Au5Mn (P-62m), P = 9 GPa; MACE-MPA-0 (machine-learned potential); average volume per atom 16.7 Å³/atom
LiSeO3F (C2/m); HSE06+D3(BJ); calculated energy band gap 6.11 eV
Au3Ti (I4/mmm); PBEsol; calculated energy band gap 0.00 eV
TiTa2Nb3 (P4/mmm), -3% uniaxial strain along [110]; OFR2; N(E) within ~0.2 eV of E_F 1.639 states/eV per atom; E_strain 4.968 meV atom⁻¹; σ_uniaxial (tensile > 0) -2.862 GPa
Sn2BeMgP4 (I-4); HSE06; calculated lowest direct band-gap energy E_dir 1.958 eV
Ag5Sr (P6/mmm); LDA (VWN); N(E) within ~0.2 eV of E_F 0.387 states/eV per atom
AlGa2BSb4 (I-42m); PET-OMAD-S (machine-learned potential) (remark: without LO-TO splitting); ω_max(Γ) 510 cm-1
Ca2HFCl2 (P-4m2); r2SCAN; calculated energy band gap 4.83 eV
IrV5 (Cmmm); r2SCAN+SOC; calculated energy band gap 0.00 eV
Ga4BAs5 (I-4); PBEsol; directionally averaged hole effective mass (harmonic mean) 0.126 m0; G_Hill 52.28 GPa; Young's modulus (Voigt–Reuss–Hill average) 128.6 GPa; elastic stiffness c11 138.3 GPa; elastic stiffness c12 43.84 GPa
Ba2MgCl6 (P-62m); PBEsol; elastic Debye temperature θ_D 203.0 K
AlGa2Co3 (P4/mmm); optB88-vdW; average volume per atom 12.0 Å³/atom
ordered MgTe0.25Se0.75 (Pm-3m), (111) in-plane biaxial strain of -2%; mBEEF; average volume per atom 21.1 Å³/atom
Mo2TaN (C2/m); rev-vdW-DF2; average volume per atom 13.6 Å³/atom
Al2Ga3BAs6 (P3m1); LDA (remark: without LO-TO splitting); ω_max(Γ) 637 cm-1
Rb4HCl2Br (P2/m), +1% uniaxial strain along [100]; r2SCAN; calculated energy band gap 3.94 eV
Ba3Pd3Zn3CdSi2 (Cm); MACE-MPA-0 (machine-learned potential); lowest optical phonon frequency at Γ (imaginary shown as negative) 31.08 cm-1
ordered Sn0.5Ge0.5Se0.5Te0.5 (Pmn21); rVV10 (remark: without LO-TO splitting); ω_max(Γ) 169 cm-1
ordered In0.25Al0.75Sb (I-42m), (100) in-plane biaxial strain of +1%; MVS; calculated energy band gap 1.69 eV
wurtzite-derived Mg2PN3, (100) in-plane biaxial strain of +2%; PBEsol; E_strain 7.535 meV atom⁻¹; average in-plane stress (tensile positive) 5.531 GPa
HfTi2IrAu2Al3 (Amm2); r2SCAN; average volume per atom 16.9 Å³/atom
In4CdP4Se (R3m), sheared by +2.4% between the [1-100] and [11-20] axes; r2SCAN; lowest optical phonon frequency at Γ (imaginary shown as negative) 32.53 cm-1
Ga4Ti2Zr (I4/mmm); SCAN (remark: doubtful: it includes the strain energy of another functional's geometry); formation enthalpy -0.64 eV per atom
AlRh6Mo (P4/mmm); PET-OMAD-S (machine-learned potential); G_Hill 142.0 GPa; Young's modulus (Voigt–Reuss–Hill average) 358.7 GPa; elastic stiffness c11 466.6 GPa; elastic stiffness c12 102.5 GPa; elastic stiffness c13 185.0 GPa; elastic stiffness c33 392.0 GPa
VN2S6 (R3), (0001) in-plane biaxial strain of +2.25%; rVV10; lowest optical phonon frequency at Γ (imaginary shown as negative) 111.6 cm-1
AlPSiS (P3m1); PET-OMat-S+D3(BJ) (machine-learned potential); bulk modulus 42 GPa
WO2 (Fm-3m), P = 5 GPa; PBEsol; elastic stiffness c44 84.81 GPa; VRH Poisson's ratio 0.446
Fe3MoSi2 (P4/mmm), uniaxial strain ∥ [001]: -0.8%; HSE06; lowest optical phonon frequency at Γ (imaginary shown as negative) 142.1 cm-1
BiSc4Sb3 (Cmmm); PBEsol; lowest optical phonon frequency at Γ (imaginary shown as negative) 60.71 cm-1
Mg2SeS (P4/mmm), 1 + 1 superlattice; PBEsol; average κ_L at 300 K 7.857 W/mK; basal-plane (⊥ c) lattice thermal conductivity at T = 300 K 8.277 W/mK; c-axis phonon thermal conductivity κ_ph at T = 300 K 7.017 W/mK; orientation-averaged phonon thermal conductivity at 300 K for isotopically pure material 8.053 W/mK
NaAlAsH (P63mc), at 3 GPa; HSE06 (remark: without LO-TO splitting); ω_max(Γ) 1723 cm-1
GaGeO3 (P-31m); MVS; directionally averaged hole effective mass (harmonic mean) 0.923 m0